r2SCAN+rVV10 gives the band of the O-H stretch of hydrogen-bonded OH bonded to Si (2 modes per cell) at the reacting site before the step Hf-O-H* + SiCl4 → Hf-O-SiCl3* + HCl (earlier: HfCl4 binds at O-H and loses Cl as HCl, then H2O replaces the grafted group's Cl with OH, releasing HCl (three times)) on α-cristobalite SiO$_{2}$(101) with a single-silanol density of 4.9 nm⁻² (slab model with a cell area of 1.6 nm²) (remark: such values missed their lab check in r2SCAN+rVV10) a lower end of the band's harmonic frequency range of 3331 1/cm, a harmonic vibrational frequency of the band's highest mode of 3359 1/cm, a harmonic vibrational wavenumber for light polarised along the surface normal of 3355 1/cm and a ν̃_harm for in-plane polarised light of 3336 1/cm. r2SCAN+rVV10 predicts that the band of the rock of CH3 bonded to Si (mixed with the wag of SiH2 bonded to C and Si; the higher in wavenumber of 2 such; 2 modes per cell) at the reacting site before the step SiH2CH3* → SiH* + CH4(g) (at two bonded surface atoms (Si-SiH2CH3 and Si-H)) on otherwise H-covered Si(110) (1.3 nm² cell) has a lower end of the band's harmonic frequency range of 865 1/cm, a harmonic vibrational frequency of the band's highest mode of 885 1/cm, a harmonic vibrational wavenumber for light polarised along the surface normal of 865 1/cm and a ν̃_harm for in-plane polarised light of 874 1/cm. r2SCAN+rVV10 predicts that the band of the umbrella of CH3 bonded to C (mixed with the wag of CH2 bonded to C and N; 4 modes per cell) at the reacting site after the step N-H* + Hf(NEtMe)4 → N-Hf(NEtMe)3* + HNEtMe on (0001) surface of β-Si$_{3}$N$_{4}$ bearing 6.0 NH$_{2}$ and 6.0 NH per square nanometer (slab model with a cell area of 1.5 nm²) (remark: such values missed their lab check in r2SCAN+rVV10; the product may have lower forms) has a lower end of the band's harmonic frequency range of 1365 1/cm and a harmonic vibrational frequency of the band's highest mode of 1378 1/cm. r2SCAN+rVV10 gives the band of the bend of CH bonded to two C (the 3rd highest in wavenumber of 8 such; 2 modes per cell) at the reacting site after the step aniline → NHPh* + H* (aniline dissociates at a bond to H) on clean (111) surface of copper (slab model with a cell area of 0.9 nm²) (remark: such values missed their lab check in r2SCAN+rVV10; the product may have lower forms) a lower end of the band's harmonic frequency range of 1170 1/cm and a harmonic vibrational frequency of the band's highest mode of 1177 1/cm. r2SCAN+rVV10 predicts that the band of the antisymmetric deformation of CH3 bonded to Si (mixed with the antisymmetric deformation of CH3 bonded to Al and Si; 4 modes per cell) at the reacting site after the step SiMe3(NMe2) → SiMe3* + NMe2* on bare AlN(10-10) (0.9 nm² cell) (remark: the product may have lower forms) has a lower end of the band's harmonic frequency range of 1415 1/cm and a harmonic vibrational frequency of the band's highest mode of 1470 1/cm. r2SCAN+rVV10 predicts that the band of the bend of OH bonded to two Hf (the lower in wavenumber of 2 such; 2 modes per cell) at the reacting site before the step O-H* + HfBr4 → O-HfBr3* + HBr on hydroxylated (-111) face of monoclinic-phase HfO$_{2}$ with singly coordinated OH at 2.3 nm⁻² and bridging OH at 2.3 nm⁻² (slab model with a cell area of 1.3 nm²) (remark: such values missed their lab check in r2SCAN+rVV10) has a lower end of the band's harmonic frequency range of 923 1/cm and a harmonic vibrational frequency of the band's highest mode of 944 1/cm. r2SCAN+rVV10 predicts that the band of the bend of OH bonded to three Al (the higher in wavenumber of 2 such; 7 modes per cell) on α-Al$_{2}$O$_{3}$(0001) (hydroxylated, terminal OH: 5.1 nm⁻², bridging OH: 5.1 nm⁻²) (slab model with a cell area of 1.4 nm²) (remark: such values missed their lab check in r2SCAN+rVV10) has a lower end of the band's harmonic frequency range of 1072 1/cm and a harmonic vibrational frequency of the band's highest mode of 1081 1/cm. r2SCAN+rVV10 predicts that the band of the O-H stretch of weakly hydrogen-bonded OH bonded to three Mg (3 modes per cell) at the reacting site after the step O-H* + HfCl4 → O-HfCl3* + HCl on hydroxylated MgO(111), with 13.1 bridging OH per nm² (slab model with a cell area of 0.9 nm²) (remark: such values missed their lab check in r2SCAN+rVV10; the product may have lower forms) has a lower end of the band's harmonic frequency range of 3711 1/cm, a harmonic vibrational frequency of the band's highest mode of 3723 1/cm, a harmonic vibrational wavenumber for light polarised along the surface normal of 3722 1/cm and a ν̃_harm for in-plane polarised light of 3713 1/cm. r2SCAN+rVV10 predicts that the band of the antisymmetric C-H stretch of CH3 bonded to N (the higher in wavenumber of 2 such; 3 modes per cell) at the reacting site after the step O-H* + Hf(NMe2)4 → O-Hf(NMe2)3* + HNMe2 on (2×1)-reconstructed Ge(100) surface with each dimer capped by one OH and one H and all OH on the same side of the row (slab model with a cell area of 1.3 nm²) (remark: the product may have lower forms) has a lower end of the band's harmonic frequency range of 3070 1/cm and a harmonic vibrational frequency of the band's highest mode of 3080 1/cm. r2SCAN+rVV10 gives the band of the bend of OH bonded to Zn (mixed with the torsion of OH2 bonded to Zn; 4 modes per cell) on hydroxylated wurtzite ZnO(10-10), with 3.0 terminal OH, 3.0 bridging OH and 3.0 H2O per nm² (1.3 nm² cell) (remark: such values missed their lab check in r2SCAN+rVV10) a lower end of the band's harmonic frequency range of 712 1/cm and a harmonic vibrational frequency of the band's highest mode of 730 1/cm.